First-principles data

[r2SCAN+rVV10] orthorhombic Ag₂SbSe₃ (space group Pnma, orthorhombic), neutral vacant Ag site (VAg), Ag-rich: formation energy = 0.53 eV
[DFT (r2SCAN)] rhombohedral KN₅Ti₄ (space group R-3m, rhombohedral), neutral vacant N site (VN), N-rich: formation energy = 2.78 eV